Simulation summary

surface step TiBr<sub>2</sub>* + H* → TiBr* + HBr* on γ-TiAl(110) terminated by Al by harmonic transition-state theory on rev-vdW-DF2 (remark: this method missed its lab check on barriers) → log10 k<sub>fwd</sub> (s⁻¹ per site, unit coverages) at 200 °C -12.4, log10 k<sub>fwd</sub> (s⁻¹ per site, unit coverages) at 300 °C -7.9, log10 k<sub>fwd</sub> (s⁻¹ per site, unit coverages) at 400 °C -4.7, log10 of the reverse rate constant in s⁻¹ at 300 °C, per site at unit coverages 12.1
reaction CH<sub>3</sub>NC(CH<sub>3</sub>)NCHO* + O* → CH<sub>3</sub>NC(CH<sub>3</sub>)NCO* + OH* on the Cu(111) surface by harmonic transition-state theory on optB88-vdW//rev-vdW-DF2 (remark: the same calculation in rev-vdW-DF2 missed its lab check on barriers) → log10 k<sub>fwd</sub> (s⁻¹ per site, unit coverages) at 200 °C 0.0, log10 k<sub>fwd</sub> (s⁻¹ per site, unit coverages) at 300 °C 2.3, log10 k<sub>fwd</sub> (s⁻¹ per site, unit coverages) at 400 °C 3.9, log10 of the reverse rate constant in s⁻¹ at 300 °C, per site at unit coverages 2.9
loss of one O atom from adsorbed MoOCl<sub>4</sub> to the Mo(110) surface, leaving MoCl<sub>4</sub>* and O* by harmonic transition-state theory on r²SCAN+rVV10//rev-vdW-DF2 (remark: the same calculation in rev-vdW-DF2 missed its lab check on barriers; the saddle has no imaginary mode on a rigid slab; it probably has a faster way to split; further bonds break past the saddle) → 200 °C forward rate constant, log10(k/s⁻¹) 10.4, 300 °C forward rate constant, log10(k/s⁻¹) 10.8, 400 °C forward rate constant, log10(k/s⁻¹) 11.0, log10 of the reverse rate constant in s⁻¹ at 300 °C, per site at unit coverages 0.7, log10 of the reaction probability per incident gas molecule at 300 °C 0.0
the reaction CH3CH2CH3* → CH3CH2CH2* + H* on Mo/Si-terminated tetragonal MoSi2(110) by harmonic transition-state theory on rev-vdW-DF2 (remark: this method missed its lab check on barriers) → 200 °C forward rate constant, log10(k/s⁻¹) 2.6, 300 °C forward rate constant, log10(k/s⁻¹) 4.2, 400 °C forward rate constant, log10(k/s⁻¹) 5.4, log10 of the reverse rate constant in s⁻¹ at 300 °C, per site at unit coverages 7.6, log10 of the reaction probability per incident gas molecule at 300 °C -7.0
SiO(ads) → O(ads) + Si(ads) on δ-Ni<sub>2</sub>Si(100) (Ni-terminated, cell axes b < a < c) by harmonic transition-state theory on optB88-vdW//rev-vdW-DF2 (remark: the same calculation in rev-vdW-DF2 missed its lab check on barriers) → 200 °C forward rate constant, log10(k/s⁻¹) 4.6, 300 °C forward rate constant, log10(k/s⁻¹) 6.1, 400 °C forward rate constant, log10(k/s⁻¹) 7.1, log10 of the reaction probability per incident gas molecule at 300 °C 0.0
reaction Ta(CH3O)N* → TaN* + CH3O* on N-terminated ε-TaN(10-11) by harmonic transition-state theory on rev-vdW-DF2 (remark: this method missed its lab check on barriers) → 200 °C forward rate constant, log10(k/s⁻¹) -1.9, 300 °C forward rate constant, log10(k/s⁻¹) 0.5, 400 °C forward rate constant, log10(k/s⁻¹) 2.2, log10 of the reverse rate constant in s⁻¹ at 300 °C, per site at unit coverages 2.9
elementary step Ti(cyclo[CCHCHCHCHCH])* → Ti* + cyclo[CCHCHCHCHCH]* over TiN(100) with mixed N/Ti termination by harmonic transition-state theory on r²SCAN+rVV10//rev-vdW-DF2 (remark: the same calculation in rev-vdW-DF2 missed its lab check on barriers; no saddle was found on the path) → 200 °C forward rate constant, log10(k/s⁻¹) -7.4, 300 °C forward rate constant, log10(k/s⁻¹) -3.6, 400 °C forward rate constant, log10(k/s⁻¹) -1.0
CH<sub>3</sub>C(C)(CH<sub>3</sub>)NH<sub>2</sub>* → CH<sub>3</sub>C(C)CH<sub>3</sub>* + NH<sub>2</sub>* on Rh(111) by harmonic transition-state theory on RPBE//rev-vdW-DF2 → 200 °C forward rate constant, log10(k/s⁻¹) 5.6, 300 °C forward rate constant, log10(k/s⁻¹) 7.2, 400 °C forward rate constant, log10(k/s⁻¹) 8.4, log10 of the reverse rate constant in s⁻¹ at 300 °C, per site at unit coverages 4.5
the reaction CH3N(CH2)CH2* → CH3N(CH)CH2* + H* on Al-terminated RuAl(100) by harmonic transition-state theory on RPBE//rev-vdW-DF2 → 200 °C forward rate constant, log10(k/s⁻¹) 4.2, 300 °C forward rate constant, log10(k/s⁻¹) 5.9, 400 °C forward rate constant, log10(k/s⁻¹) 7.1, log10 of the reverse rate constant in s⁻¹ at 300 °C, per site at unit coverages 11.4
loss of one H atom from adsorbed CH<sub>3</sub>CHCHC to the Ru(10-11) surface, leaving CH<sub>3</sub>CCHC* and H* by harmonic transition-state theory on RPBE//rev-vdW-DF2 → 200 °C forward rate constant, log10(k/s⁻¹) 8.5, 300 °C forward rate constant, log10(k/s⁻¹) 9.3, 400 °C forward rate constant, log10(k/s⁻¹) 9.9, log10 of the reverse rate constant in s⁻¹ at 300 °C, per site at unit coverages 7.3
CH<sub>2</sub>CH* decomposition to CH<sub>2</sub>C* + H* over Mo/N-terminated β-Mo<sub>2</sub>N(001) by harmonic transition-state theory on RPBE//rev-vdW-DF2 → 200 °C forward rate constant, log10(k/s⁻¹) 13.0, 300 °C forward rate constant, log10(k/s⁻¹) 13.1, 400 °C forward rate constant, log10(k/s⁻¹) 13.1, log10 of the reverse rate constant in s⁻¹ at 300 °C, per site at unit coverages 7.0
C2 dissociation (C2* → 2 C*) on the mixed Co/Si termination of CoSi<sub>2</sub>(110) by harmonic transition-state theory on r²SCAN+rVV10//rev-vdW-DF2 (remark: the same calculation in rev-vdW-DF2 missed its lab check on barriers; the surface itself rearranges) → 200 °C forward rate constant, log10(k/s⁻¹) -6.2, 300 °C forward rate constant, log10(k/s⁻¹) -2.8, 400 °C forward rate constant, log10(k/s⁻¹) -0.5, log10 of the reverse rate constant in s⁻¹ at 300 °C, per site at unit coverages 1.7
reaction AlH(acac)* → AlH* + acac* on Al-terminated θ-CuAl2(001), acac: acetylacetonate by harmonic transition-state theory on rev-vdW-DF2 (remark: this method missed its lab check on barriers; the surface itself rearranges) → 200 °C forward rate constant, log10(k/s⁻¹) 4.9, 300 °C forward rate constant, log10(k/s⁻¹) 6.4, 400 °C forward rate constant, log10(k/s⁻¹) 7.5, log10 of the reverse rate constant in s⁻¹ at 300 °C, per site at unit coverages 8.2
loss of one Cl atom from adsorbed AlHCl<sub>2</sub> to the Ir(111) surface, leaving AlHCl* and Cl* by harmonic transition-state theory on r²SCAN+rVV10//rev-vdW-DF2 (remark: the same calculation in rev-vdW-DF2 missed its lab check on barriers; a bond is so stretched that an adsorbate may be little more than its pieces) → 200 °C forward rate constant, log10(k/s⁻¹) 8.8, 300 °C forward rate constant, log10(k/s⁻¹) 9.5, 400 °C forward rate constant, log10(k/s⁻¹) 10.0, log10 of the reverse rate constant in s⁻¹ at 300 °C, per site at unit coverages 9.5
loss of one H atom from adsorbed CH<sub>3</sub>NC(CH<sub>3</sub>)O to the Ni(111) surface, leaving CH<sub>3</sub>C(O)NCH<sub>2</sub>* and H* by harmonic transition-state theory on r²SCAN+rVV10//rev-vdW-DF2 (remark: the same calculation in rev-vdW-DF2 missed its lab check on barriers) → 200 °C forward rate constant, log10(k/s⁻¹) 6.8, 300 °C forward rate constant, log10(k/s⁻¹) 7.8, 400 °C forward rate constant, log10(k/s⁻¹) 8.4, log10 of the reverse rate constant in s⁻¹ at 300 °C, per site at unit coverages 7.0
reaction Ti(cyclo[CCHCHCHCHCH])* → Ti* + cyclo[CCHCHCHCHCH]* on Si-terminated C49-TiSi2(021) (axes a < c < b) by harmonic transition-state theory on optB88-vdW//rev-vdW-DF2 (remark: the same calculation in rev-vdW-DF2 missed its lab check on barriers) → 200 °C forward rate constant, log10(k/s⁻¹) -7.3, 300 °C forward rate constant, log10(k/s⁻¹) -3.7, 400 °C forward rate constant, log10(k/s⁻¹) -1.2, log10 of the reverse rate constant in s⁻¹ at 300 °C, per site at unit coverages 2.8
the reaction Si2Cl6* → 2 SiCl3* on Ni/Si-terminated NiSi(111) by harmonic transition-state theory on r²SCAN+rVV10//rev-vdW-DF2 (remark: the same calculation in rev-vdW-DF2 missed its lab check on barriers; only an estimate, as no saddle converged) → 200 °C forward rate constant, log10(k/s⁻¹) 4.4, 300 °C forward rate constant, log10(k/s⁻¹) 5.8, 400 °C forward rate constant, log10(k/s⁻¹) 6.8, log10 of the reverse rate constant in s⁻¹ at 300 °C, per site at unit coverages -11.1, log10 of the reaction probability per incident gas molecule at 300 °C -6.5
reaction HCOOH* + O* → HCOO* + OH* on the W(110) surface by harmonic transition-state theory on r²SCAN+rVV10//rev-vdW-DF2 (remark: the same calculation in rev-vdW-DF2 missed its lab check on barriers) → log10 k<sub>fwd</sub> (s⁻¹ per site, unit coverages) at 200 °C 9.9, log10 k<sub>fwd</sub> (s⁻¹ per site, unit coverages) at 300 °C 10.4, log10 k<sub>fwd</sub> (s⁻¹ per site, unit coverages) at 400 °C 10.8, log10 of the reverse rate constant in s⁻¹ at 300 °C, per site at unit coverages 11.6
the reaction NbCl3* → NbCl2* + Cl* on Si-terminated NbSi2(10-12) by harmonic transition-state theory on r²SCAN+rVV10//rev-vdW-DF2 (remark: the same calculation in rev-vdW-DF2 missed its lab check on barriers; the surface itself rearranges) → 200 °C forward rate constant, log10(k/s⁻¹) 7.4, 300 °C forward rate constant, log10(k/s⁻¹) 8.4, 400 °C forward rate constant, log10(k/s⁻¹) 9.0, log10 of the reverse rate constant in s⁻¹ at 300 °C, per site at unit coverages 9.3
RhCl(PF₃)₂(ads) → Rh(PF₃)₂(ads) + Cl(ads) on Si-terminated RhSi(011) (MnP type, axes b < a < c) by harmonic transition-state theory on r²SCAN+rVV10//rev-vdW-DF2 (remark: the same calculation in rev-vdW-DF2 missed its lab check on barriers; the barrier may be too low, as DFT didn't follow the whole path; it probably has a faster way to split) → 200 °C forward rate constant, log10(k/s⁻¹) 5.5, 300 °C forward rate constant, log10(k/s⁻¹) 6.7, 400 °C forward rate constant, log10(k/s⁻¹) 7.6, log10 of the reverse rate constant in s⁻¹ at 300 °C, per site at unit coverages 1.7, log10 of the reaction probability per incident gas molecule at 300 °C 0.0
SiFI* ⟶ SiI* + F* dissociation on the mixed Ru/Si-terminated (110) facet of RuSi (CsCl type) by harmonic transition-state theory on RPBE//rev-vdW-DF2 → 200 °C forward rate constant, log10(k/s⁻¹) 5.2, 300 °C forward rate constant, log10(k/s⁻¹) 6.5, 400 °C forward rate constant, log10(k/s⁻¹) 7.4, log10 of the reverse rate constant in s⁻¹ at 300 °C, per site at unit coverages 10.9
surface reaction CoF(ads) → Co(ads) + F(ads) on Co/Si-terminated CoSi(100) by harmonic transition-state theory on r²SCAN+rVV10//rev-vdW-DF2 (remark: the same calculation in rev-vdW-DF2 missed its lab check on barriers; the energy of spin polarization is rev-vdW-DF2's; the saddle has no imaginary mode on a rigid slab; the slab's lower magnetic state isn't used) → 200 °C forward rate constant, log10(k/s⁻¹) 5.3, 300 °C forward rate constant, log10(k/s⁻¹) 6.6, 400 °C forward rate constant, log10(k/s⁻¹) 7.6, log10 of the reverse rate constant in s⁻¹ at 300 °C, per site at unit coverages 7.4
elementary step TaI₅* + AlCl₃* → AlCl₃I* + TaI₄* on Al-terminated Al₃Ta(110) by harmonic transition-state theory on rev-vdW-DF2 (remark: this method missed its lab check on barriers; close to its periodic image, so may depend on the cell's size; further bonds break past the saddle) → log10 k<sub>fwd</sub> (s⁻¹ per site, unit coverages) at 200 °C 6.2, log10 k<sub>fwd</sub> (s⁻¹ per site, unit coverages) at 300 °C 7.2, log10 k<sub>fwd</sub> (s⁻¹ per site, unit coverages) at 400 °C 7.9, log10 of the reverse rate constant in s⁻¹ at 300 °C, per site at unit coverages 3.4
dissociation of star-shaped C4* into CCC* and C* on Si-terminated Mo<sub>3</sub>Si(110), star-C4: three bare carbon atoms around a fourth by harmonic transition-state theory on RPBE//rev-vdW-DF2 (remark: the surface itself rearranges) → 200 °C forward rate constant, log10(k/s⁻¹) 10.0, 300 °C forward rate constant, log10(k/s⁻¹) 10.6, 400 °C forward rate constant, log10(k/s⁻¹) 11.0, log10 of the reverse rate constant in s⁻¹ at 300 °C, per site at unit coverages 6.5
HCO(a) → CO(a) + H(a) on NiAl(110)-Al/Ni by harmonic transition-state theory on RPBE//rev-vdW-DF2 → 200 °C forward rate constant, log10(k/s⁻¹) 7.5, 300 °C forward rate constant, log10(k/s⁻¹) 8.6, 400 °C forward rate constant, log10(k/s⁻¹) 9.4, log10 of the reverse rate constant in s⁻¹ at 300 °C, per site at unit coverages 1.1
reaction Ir(acac)2* + H* → Ir(acac)* + Hacac* on Si-terminated IrSi(011) (axes b < a < c), Hacac: acetylacetone (enol), acac: acetylacetonate by harmonic transition-state theory on optB88-vdW//rev-vdW-DF2 (remark: the same calculation in rev-vdW-DF2 missed its lab check on barriers; a much lower path may exist; only an estimate, as no saddle converged) → log10 k<sub>fwd</sub> (s⁻¹ per site, unit coverages) at 200 °C -7.2, log10 k<sub>fwd</sub> (s⁻¹ per site, unit coverages) at 300 °C -3.9, log10 k<sub>fwd</sub> (s⁻¹ per site, unit coverages) at 400 °C -1.5, log10 of the reverse rate constant in s⁻¹ at 300 °C, per site at unit coverages -0.8
reaction SiI3CH3* → SiI2CH3* + I* on Si-terminated ZrSi2(021) (axes c < a < b) by harmonic transition-state theory on rev-vdW-DF2 (remark: this method missed its lab check on barriers) → 200 °C forward rate constant, log10(k/s⁻¹) 11.7, 300 °C forward rate constant, log10(k/s⁻¹) 11.9, 400 °C forward rate constant, log10(k/s⁻¹) 12.0, log10 of the reverse rate constant in s⁻¹ at 300 °C, per site at unit coverages -3.7, log10 of the reaction probability per incident gas molecule at 300 °C 0.0
the reaction Co(iPr-amd)2* + O* → Co(CH3CH(CH2)NC(CH3)NCH(CH3)CH3)(iPr-amd)* + OH* on Co(0001), iPr-amd: N,N'-diisopropylacetamidinate by harmonic transition-state theory on RPBE//rev-vdW-DF2 (remark: the barrier may be far too high, as the path may not begin at the reactant's lowest pose) → log10 k<sub>fwd</sub> (s⁻¹ per site, unit coverages) at 200 °C -15.7, log10 k<sub>fwd</sub> (s⁻¹ per site, unit coverages) at 300 °C -11.1, log10 k<sub>fwd</sub> (s⁻¹ per site, unit coverages) at 400 °C -7.8, log10 of the reverse rate constant in s⁻¹ at 300 °C, per site at unit coverages -5.9
formation of Rh(CO)<sub>2</sub>* and CH<sub>3</sub>CH(CH<sub>2</sub>)CH<sub>3</sub>* from Rh(CH<sub>3</sub>CH(CH<sub>2</sub>)CH<sub>3</sub>)(CO)<sub>2</sub>* on RhAl(110) terminated by both Al and Rh atoms by harmonic transition-state theory on RPBE//rev-vdW-DF2 → 200 °C forward rate constant, log10(k/s⁻¹) 6.0, 300 °C forward rate constant, log10(k/s⁻¹) 7.2, 400 °C forward rate constant, log10(k/s⁻¹) 8.1, log10 of the reverse rate constant in s⁻¹ at 300 °C, per site at unit coverages 3.0
the reaction IrH* → Ir* + H* on Al/Ir-terminated IrAl(110) by harmonic transition-state theory on rev-vdW-DF2 (remark: this method missed its lab check on barriers) → 200 °C forward rate constant, log10(k/s⁻¹) 13.0, 300 °C forward rate constant, log10(k/s⁻¹) 13.0, 400 °C forward rate constant, log10(k/s⁻¹) 13.0, log10 of the reverse rate constant in s⁻¹ at 300 °C, per site at unit coverages 11.6
the reaction H2* + F* → HF* + H* on Si-terminated tetragonal WSi2(112) by harmonic transition-state theory on optB88-vdW//rev-vdW-DF2 (remark: the same calculation in rev-vdW-DF2 missed its lab check on barriers) → log10 k<sub>fwd</sub> (s⁻¹ per site, unit coverages) at 200 °C -9.3, log10 k<sub>fwd</sub> (s⁻¹ per site, unit coverages) at 300 °C -6.2, log10 k<sub>fwd</sub> (s⁻¹ per site, unit coverages) at 400 °C -3.9, log10 of the reverse rate constant in s⁻¹ at 300 °C, per site at unit coverages 5.7
CH<sub>3</sub>CH<sub>2</sub>CH(a) → CH<sub>3</sub>CH<sub>2</sub>C(a) + H(a) on Al<sub>3</sub>Sc(111)-Al/Sc by harmonic transition-state theory on RPBE//rev-vdW-DF2 → 200 °C forward rate constant, log10(k/s⁻¹) 1.3, 300 °C forward rate constant, log10(k/s⁻¹) 3.5, 400 °C forward rate constant, log10(k/s⁻¹) 5.0, log10 of the reverse rate constant in s⁻¹ at 300 °C, per site at unit coverages 8.2